{"formula": "hydroxylated (101) face of α-cristobalite SiO₂ with 4.9 OH nm⁻² present as single silanols", "case": "band of the O-H stretch of weakly hydrogen-bonded OH bonded to Si (one mode per cell) at the reacting site before the step O-SiMe3* + ZrCp(NMe2)3 → O-Zr(C5H5)(NMe2)2* + SiMe3(NMe2) (earlier: SiMe3(NMe2) binds at O-H and loses NMe2 as HNMe2), 1.6 nm² cell", "xc": "PBEsol", "mean bond distance of the stretching bonds [Å]": 0.985}